{"formula": "Ge", "sg": "Fd-3m", "case": "primary Ge recoil, 144-atom simulation box at 0 K, one trajectory at recoil energy 20.6 eV, 4 bonded Ge neighbours, knock-on along [-1 0.19 0] at 47° to the direction towards one of them, Ge atom 4.5 Å forward along the recoil axis and 1.5 Å off it", "xc": "DFT (r2SCAN)", "remark": "not checked against measurements", "maximum potential energy along the trajectory relative to the perfect crystal [eV]": 17.77}
{"formula": "HfO2", "case": "primary Hf recoil, monoclinic baddeleyite structure, axes a < b < c, β = 99°, bonded to 7 O, 192-atom cell at 0 K, kicked along [1 0.27 -0.19], 39° from pointing at a bonded neighbour, on a line that passes 0.9 Å from the O atom 4.3 Å ahead, one trajectory after a recoil of 11.9 eV", "xc": "PBEsol on r²SCAN geometries", "remark": "not checked against measurements; may be off, as a trajectory didn't conserve energy well", "maximum potential energy along the trajectory relative to the perfect crystal [eV]": 9.19}
{"formula": "C", "sg": "Fd-3m", "case": "recoiling C atom, bonded to 4 C, 184-atom cell at 0 K, kicked along [-1 -0.48 0.9], 16° from pointing at a bonded neighbour, on a line that passes 0.4 Å from the C atom 1.5 Å ahead, one trajectory after a recoil of 56.3 eV", "xc": "r²SCAN molecular dynamics", "ΔE_pot at 2.25 fs (relative to the pristine crystal) [eV]": 16.74, "ΔE_pot at 3.45 fs (relative to the pristine crystal) [eV]": 28.05, "ΔE_pot at 4.99 fs (relative to the pristine crystal) [eV]": 16.22, "ΔE_pot at 7.17 fs (relative to the pristine crystal) [eV]": 21.63, "ΔE_pot at 10.65 fs (relative to the pristine crystal) [eV]": 30.79, "ΔE_pot at 16.53 fs (relative to the pristine crystal) [eV]": 40.99}
{"formula": "MgO", "sg": "Fm-3m", "case": "recoiling O atom, bonded to 6 Mg, 184-atom cell at 0 K, kicked along [-0.73 -0.14 -1], 37° from pointing at a bonded neighbour, on a line that passes 0.6 Å from the O atom 2.9 Å ahead, one trajectory after a recoil of 27.1 eV", "xc": "r²SCAN molecular dynamics", "ΔE_pot at 28.47 fs (relative to the pristine crystal) [eV]": 17.95, "ΔE_pot at 42.75 fs (relative to the pristine crystal) [eV]": 20.08, "ΔE_pot at 63.63 fs (relative to the pristine crystal) [eV]": 20.54, "ΔE_pot at 93.4 fs (relative to the pristine crystal) [eV]": 17.64, "ΔE_pot at 138.93 fs (relative to the pristine crystal) [eV]": 16.56}
{"formula": "Si", "sg": "Fd-3m", "case": "primary Si recoil, 144-atom simulation box at 0 K, one trajectory at recoil energy 14.3 eV, 4 bonded Si neighbours, knock-on along [-1 -0.48 0.9] at 16° to the direction towards one of them, Si atom 2.3 Å forward along the recoil axis and 0.7 Å off it", "xc": "r²SCAN molecular dynamics", "ΔE_pot at 3.43 fs (relative to the pristine crystal) [eV]": 1.00, "ΔE_pot at 5.83 fs (relative to the pristine crystal) [eV]": 3.18, "ΔE_pot at 8.54 fs (relative to the pristine crystal) [eV]": 6.42, "ΔE_pot at 12.15 fs (relative to the pristine crystal) [eV]": 7.38, "ΔE_pot at 17.54 fs (relative to the pristine crystal) [eV]": 4.10, "ΔE_pot at 25.16 fs (relative to the pristine crystal) [eV]": 4.71}
{"formula": "Si3N4", "case": "primary N recoil, β-Si3N4 structure type, one 15.7 eV recoil event along [-0.17 -0.01 0.19 -1] from a site on a threefold rotation axis with 3-fold silicon coordination, directed 70° away from a bonded neighbour, nitrogen atom 3.8 Å ahead lying 1.2 Å off the initial line of flight, 182-atom supercell at 0 K", "xc": "HSE06 on r²SCAN geometries", "remark": "not checked against measurements", "maximum potential energy along the trajectory relative to the perfect crystal [eV]": 13.63}
{"formula": "SiGe", "sg": "F-43m", "case": "primary Si recoil, 4-fold coordinated by Ge, 144 atoms in the cell, 0 K, knock-on direction ≈3° from [111] and 3° from an outward bond vector, Ge atom 2.4 Å ahead and 0.1 Å off that line, one run with recoil energy 15.7 eV", "xc": "r²SCAN molecular dynamics", "ΔE_pot at 412.87 fs (relative to the pristine crystal) [eV]": 9.70, "ΔE_pot at 621.26 fs (relative to the pristine crystal) [eV]": 9.80, "ΔE_pot at 929.3 fs (relative to the pristine crystal) [eV]": 9.36}
{"formula": "Al2O3", "case": "primary O recoil, corundum structure, PKA coordinated by 4 Al, 190-atom supercell at 0 K, recoil direction [-0.57 1 -0.43 -0.25], 48° from the direction to a bonded neighbor, impact parameter 1.1 Å with the O atom 4.5 Å ahead, single trajectory, PKA energy 32.6 eV", "xc": "PBEsol on r²SCAN geometries", "remark": "not checked against measurements", "maximum potential energy along the trajectory relative to the perfect crystal [eV]": 22.94}
{"formula": "SiC", "sg": "P63mc", "case": "primary Si recoil, single 24.8 eV recoil event, 4H structure, one of the nonequivalent lattice sites, 4-fold coordinated by C, 192-atom simulation cell, T = 0 K, initial velocity ~3° from directly away from a bonded atom, at 69° to a nearest-neighbor direction and 69° to the c-axis, aimed 1.6 Å wide of the C atom 3.2 Å ahead", "xc": "HSE06 on r²SCAN geometries", "remark": "not checked against measurements", "maximum potential energy along the trajectory relative to the perfect crystal [eV]": 21.96}
{"formula": "AlN", "sg": "P63mc", "case": "primary N recoil, B4 (wurtzite) structure, knock-on atom with 4 bonds to Al, 192-atom box at 0 K, impulse tilted about 3° from one bond and directed towards its other end, 3° from aiming at a first neighbour, at 71° to the c axis, Al atom at forward distance 1.9 Å and lateral offset 0.1 Å, one simulation with 39.1 eV initial kinetic energy", "xc": "HSE06 on r²SCAN geometries", "remark": "not checked against measurements", "maximum potential energy along the trajectory relative to the perfect crystal [eV]": 28.50}
{"formula": "GaAs", "sg": "F-43m", "case": "primary As recoil, 4-fold coordinated by Ga, 144 atoms in the cell, 0 K, knock-on direction ≈3° from [111] and 68° from an outward bond vector, Ga atom 4.2 Å ahead and 2.1 Å off that line, one run with recoil energy 11.9 eV", "xc": "r²SCAN molecular dynamics", "ΔE_pot at 7.1 fs (relative to the pristine crystal) [eV]": 0.62, "ΔE_pot at 9.18 fs (relative to the pristine crystal) [eV]": 0.92, "ΔE_pot at 13.44 fs (relative to the pristine crystal) [eV]": 1.55, "ΔE_pot at 17.84 fs (relative to the pristine crystal) [eV]": 2.12, "ΔE_pot at 27.03 fs (relative to the pristine crystal) [eV]": 3.19, "ΔE_pot at 39.6 fs (relative to the pristine crystal) [eV]": 5.33}
{"formula": "SiO2", "case": "recoiling O atom, α-quartz structure, bonded to 2 Si, 180-atom cell at 0 K, kicked about 3° off [11-20], 22° from pointing at a bonded neighbour, on a line that passes 0.3 Å from the O atom 4.9 Å ahead, one trajectory after a recoil of 39.1 eV", "xc": "PBEsol on r²SCAN geometries", "remark": "not checked against measurements", "maximum potential energy along the trajectory relative to the perfect crystal [eV]": 25.69}
{"formula": "Si2N2O", "case": "recoiling O atom, sinoite structure, axes c < b < a, bonded to 2 Si, 200-atom cell at 0 K, kicked about 3° off the line of one of its bonds, away from that neighbour, 29° from pointing at a bonded neighbour, 99° from the c axis, on a line that passes 0.5 Å from the N atom 2.7 Å ahead, one trajectory after a recoil of 20.6 eV", "xc": "r²SCAN molecular dynamics", "ΔE_pot at 28.94 fs (relative to the pristine crystal) [eV]": 13.64, "ΔE_pot at 41.24 fs (relative to the pristine crystal) [eV]": 16.08, "ΔE_pot at 62.98 fs (relative to the pristine crystal) [eV]": 16.31, "ΔE_pot at 94.5 fs (relative to the pristine crystal) [eV]": 14.53, "ΔE_pot at 140.48 fs (relative to the pristine crystal) [eV]": 13.63, "ΔE_pot at 210.88 fs (relative to the pristine crystal) [eV]": 13.27}